Formula & Symmetry & System & Theory & Remark & Static dielectric constant & measured \\
\hline
Mg2ZnO3 & Cc & -1.2% biaxial strain in the (001) plane & DFT (PBEsol) & - & 7 & - \\
CsHS & P2$_{1}$/m & constrained to the CsHSe lattice & DFT (PBEsol) & - & 9 & - \\
InLiRbCsH$_{6}$ & P3m1 & - & r2SCAN meta-GGA & - & 10 & - \\
HfSrF$_{6}$ & Fm-3m & initialized in the R-3 phase & r2SCAN meta-GGA & - & 5 & - \\
K$_{2}$FrF$_{3}$ & P-3m1 & +1.2% uniaxial strain parallel to [0001] & SG4 & - & 9 & - \\
LiNbO3-type TiMgO$_{3}$ & - & +1% equibiaxial strain in (10-10) & r2SCAN meta-GGA & - & 22 & unstrained TiMgO3 (R-3): static permittivity = 17 (ceramic, at 5 GHz) \\
ferroelectric TaLiO$_{3}$ & - & - & r2SCAN meta-GGA & doubtful: two programs disagree under PBEsol & 38 & static permittivity = 44 (single crystal, 298 K, at 1 kHz, unclamped, thinned pyroelectric sensor chips, approximate mean, capacitance bridge) \\
CaO$_{2}$ & Pa-3 & - & r²SCAN+D3(BJ) & - & 9 & - \\
SrCaHgF6 & Imm2 & - & r2SCAN meta-GGA & - & 8 & - \\
Sr$_{4}$SSe$_{3}$ & Pmmm & - & DFT (PBEsol) & - & 12 & - \\
NaHS & I4/m & +1.2% equibiaxial strain in (001) & r2SCAN meta-GGA & - & 9 & - \\
CaV2O6 & C2/m & -4.5% biaxial strain in the (001) plane, other dimensions held & r2SCAN meta-GGA & - & 10 & unstrained CaV2O6 (monoclinic, C2/m): static permittivity = 10.2 (ceramic, microwave frequency, 95.5% dense) \\